First-principles data

Cr2Pt4NiPd (I4/mmm) by HSE06 → magnetic moment 1.08 Bohr magnetons per atom
Zr4NiSn (I422), using the Zr4NiGe cell parameters by PBEsol+DMFT → maximum long-time d-shell magnetic moment in the paramagnetic phase 0.066 μ_B, largest instantaneous d-shell moment m_inst 1.037 μ_B, mass enhancement factor 1.048
hexagonal lanthanum oxide (P-3m1), uniaxially strained by +1.5% along [1-100] by r2SCAN → lowest ω_opt(Γ) (< 0 if imaginary) 101.5 cm^-1, orientationally averaged electronic relative permittivity εr,∞ 4.452, direction-averaged n(0) 2.110; vs lab value: unstrained La2O3 (P-3m1): electronic permittivity = 4 (from refractive index squared), refractive index = 2
CuTlGeS4 (I-4) by TASK (remark: doubtful) → effective mass of electrons 0.26 m₀
Rb2MoF4Br2 (I4/mmm) by HSE06 (remark: doubtful) → harmonic average of the effective mass of holes over crystal directions 2.570 m₀
Bi2OS2 (Ibam), shear strain of +4.5% between the [100] and [001] directions by PBEsol → static dielectric constant κ 169.1
GdCuO2 (P6_3/mmc), biaxially strained by -3% in the (0001) plane, cell otherwise fixed by rigid-ion Morse (force field) (remark: doubtful: it relaxed to a cell whose proportions differ from the given one's by over 8%) → lowest ω_opt(Γ) (< 0 if imaginary) -37.21 cm^-1
InP (indium phosphide) (P4_2/mnm) by PET-OMAD-S (machine-learned potential) → VRH shear modulus G 20.98 GPa, Young's modulus (Voigt–Reuss–Hill average) 56.32 GPa, total energy per atom referenced to the zinc-blende (B3) structure 70.32 meV/atom, Voigt-Reuss-Hill Poisson ratio ν_VRH 0.342, empirically predicted hardness HV 3.168 GPa, aggregate compressional wave velocity VP 4.404 km s⁻¹; vs lab value: InP (F-43m): shear modulus = 33 GPa, Young's modulus = 86 GPa, Poisson's ratio = 0.36; InP (sphalerite, F-43m): Vickers hardness = 435 kgf/mm², or 4.27 GPa (square pyramid, H50 load); InP (zincblende, F-43m): longitudinal speed of sound = 5.13 km/s (300 K)
Ba3ZnO4 (R-3c) by LDA → effective mass of electrons 0.87 m₀
KTlGe2Br6 (R3) by PBEsol → computed smallest direct gap 1.061 eV
PdIn (P6/mmm) by HSE06 → volume per atom 20.4 Å³/atom
BaFeSO (P2_1/m) by vdW-DF-C09 → magnetic moment 0.00 Bohr magnetons per atom
BaPdGe3 (Fmm2) by PBEsol → unit-cell edge length a 6.411 Å, lattice parameter b 6.420 Å, lattice constant c 10.27 Å, density 7.255 g/cm3, average nearest-neighbour interatomic distance 2.694 Å, mean bond length at the Ba site for 17-fold coordination 3.453 Å
Hf2TiSe3Te3 (P3m1), uniaxially strained by +1.5% along [11-20] by r2SCAN+D3(BJ)+SOC → density of states within about 0.2 eV of the Fermi energy 0.227 states/eV per atom
BaSrS2O8 (R-3) by r2SCAN → lowest ω_opt(Γ) (< 0 if imaginary) 70.88 cm^-1, orientationally averaged electronic relative permittivity εr,∞ 2.585, direction-averaged n(0) 1.608, optical anisotropy Δn (ne − no) -0.021
delafossite PdCoO2 (R-3m), at 5 GPa by PBEsol → volume per atom 9.9 Å³/atom
ZrNbGe2Sb2 (P4mm), (001) biaxial strain, ε = -2% by MACE-MPA-0 (machine-learned potential) (remark: without LO-TO splitting) → ω_max(Γ) 247 cm^-1
SrCaZnBi2 (Cmc21) by PBEsol → computed band gap Eg 0.00 eV
Ag4Ni (C2/m) by SOGGA → volume per atom 15.2 Å³/atom
Cd2Sn3O8 (C2/m) by PBEsol (remark: doubtful) → orientationally averaged electronic relative permittivity εr,∞ 4.473, direction-averaged n(0) 2.115
Sr2Mg2SiGe (Pmc2_1) by r2SCAN → max. Γ phonon freq. (computed cell) 270.2 cm^-1, enthalpy of mixing ΔH_mix from the Pnma end members SrMgSi and SrMgGe 0.027 meV/atom
CsKPbF6 (P3m1), (0001) biaxial strain, ε = -1% by r2SCAN → εzz (z normal to the (0001) plane) 1.024 %
Ta4CuPtAl4 (Amm2) by PBEsol → lowest ω_opt(Γ) (< 0 if imaginary) 83.77 cm^-1
Cu4TiTe4 (I-42m) by HSE06 → computed band gap Eg 1.59 eV